Simulation summary

With r2SCAN, we obtain for an ordered alloy with Mg on 1 of 8 Al sites in AlN (space group P63mc) (wurtzite structure, neutral Al7MgN8 cell of symmetry P3m1, in tension along [0001], other stresses relaxed) an interatomic distance of the most elongated Al-N neighbor pair at 12.5% strain in tension of 2.169 Å, an interatomic distance of the most elongated Al-N neighbor pair at 14.2% strain in tension of 2.301 Å, an interatomic distance of the most elongated Al-N neighbor pair at 14.7% strain in tension of 2.341 Å, an interatomic distance of the most elongated Al-N neighbor pair at 15% strain in tension of 2.364 Å and an interatomic distance of the most elongated Al-N neighbor pair at 15.3% strain in tension of 2.466 Å.